Simulation summary

crystal & system & functional & remark & result \\
\hline
bare amorphous InGaZnO$_4$ substrate & O atom (in C6H15O3Si; bonded to C and Si, and to Zn of the surface) of reacted Si(OEt)4 (split into C6H15O3Si (on O and Zn) and C2H5O (on Zn)), coverage 0.86 per nm² & HSE06 ΔSCF on r2SCAN+rVV10 geometries & its lab check passed, but had no case like this; one small patch, and a learned potential made the glass; other products may be lower & O 1s binding energy (referenced to the vacuum level of the adsorbate-free surface, calibrated to one measured line) 538.59 eV; XPS chemical shift of O 1s from the substrate component 2.54 eV \\
amorphous HfO$_2$ surface with OH at an areal density of 6.7 nm⁻² & surface O atom (bonded to 2 H and Hf; donating an H bond to F, donating an H bond to O; 1.2 Å below the adsorbate-free surface's top heavy atom) beside intact adsorbed BF3, coverage 0.84 per nm² & r2SCAN ΔSCF on r2SCAN+rVV10 geometries & its lab check passed, but had no case like this; one small patch, and a learned potential made the glass; a bond of the surface opens & O 1s binding energy (referenced to the vacuum level of the adsorbate-free surface, calibrated to one measured line) 537.88 eV; XPS chemical shift of O 1s from the substrate component 3.53 eV; initial-state contribution to the O 1s core-level shift relative to the substrate peak 1.80 eV; O 1s XPS shift due to final-state effects, measured from the substrate's own peak 1.73 eV \\
amorphous SiO$_2$ surface with OH at an areal density of 4.1 nm⁻² & O atom (in a molecule with no bond to the surface; bonded to C; accepting 2 H bonds from O) of intact adsorbed HCOOH, coverage 0.69 per nm² & HSE06 ΔSCF on r2SCAN+rVV10 geometries & its lab check passed, but had no case like this; one small patch, and a learned potential made the glass; the surface is metastable, as it has a lower form & O 1s binding energy (referenced to the vacuum level of the adsorbate-free surface, calibrated to one measured line) 538.78 eV; XPS chemical shift of O 1s from the substrate component 0.61 eV \\
bare amorphous Al$_2$O$_3$ substrate & surface O atom (bonded to 2 Al, and to Al of the adsorbate; level with the adsorbate-free surface's top heavy atom) beside intact adsorbed AlMe2Cl, coverage 0.90 per nm² & PBEsol ΔSCF on r2SCAN+rVV10 geometries & its lab check passed, but had no case like this; one small patch, and a learned potential made the glass; at best metastable, as a reacted form is lower & O 1s binding energy (referenced to the vacuum level of the adsorbate-free surface, calibrated to one measured line) 536.93 eV; XPS chemical shift of O 1s from the substrate component 0.04 eV \\
hydroxyl-covered monoclinic ZrO$_2$(-111) with a bridging OH density of 4.5 × 10¹⁴ cm⁻² & surface O atom (bonded to Zr, and to Zr of the adsorbate; accepting an H bond from O; 0.4 Å above the adsorbate-free surface's top heavy atom) beside the adsorbed product of the step O-H* + Zr(NMe2)4 → O-Zr(NMe2)3* + HNMe2, coverage 0.75 per nm² & HSE06 ΔSCF on r2SCAN+rVV10 geometries & its lab check passed, but had no case like this; the product may have lower forms & O 1s binding energy (referenced to the vacuum level of the adsorbate-free surface, calibrated to one measured line) 534.38 eV; XPS chemical shift of O 1s from the substrate component -0.25 eV \\
amorphous SiO2 on rutile SnO2(101) & mean line of the regular O atoms inside the amorphous SiO2 in a stack & r2SCAN ΔSCF on HSE06 geometries & one small model of the interface; includes this model's interface dipole & core-level O 1s binding energy (from the valence band maximum of rutile SnO2, calibrated to one measured line) 529.69 eV \\